First-principles data

rhombohedral La2GaFeO6 (R-3) | PBEsol+DMFT (remark: not the ground state) | maximum long-time d-shell magnetic moment in the paramagnetic phase 4.673 μ_B | largest instantaneous d-shell magnetic moment 4.704 μ_B
hexagonal HfMoNi6 (P-6m2) | DFT-PBEsol | density of electronic states g(E) within roughly 0.2 eV on either side of the Fermi level 0.740 states/eV per atom | Voigt–Reuss–Hill shear modulus 92.98 GPa | aggregate Young's modulus Y (VRH) 245.7 GPa | elastic tensor component C11 374.6 GPa | elastic tensor component C12 163.8 GPa | elastic tensor component C13 146.9 GPa
Hf2TiRuN4 (P2/m) | DFT-PBEsol | heat of formation -1.26 eV/atom
3R-YCuO2, +1% axial strain in the [11-20] direction | DFT-HSE06 | computed Eg (direct) 4.000 eV
monoclinic TiP4 (C2/m), in the unit cell of VP4 | DFT (LDA) | density of electronic states g(E) within roughly 0.2 eV on either side of the Fermi level 0.391 states/eV per atom
CuO (P42/mmc) | PBEsol+DMFT | maximum long-time d-shell magnetic moment in the paramagnetic phase 0.830 μ_B | largest instantaneous d-shell magnetic moment 0.936 μ_B
orthorhombic Cr3WSi8 (C222) | DFT-HSE06 | Debye temperature ΘD from the average sound velocity 695.4 K
tetragonal Mg2SeTe (P4/mmm) | DFT-PBEsol (remark: doubtful) | hole effective mass mh* harmonically averaged over directions 0.313 m_0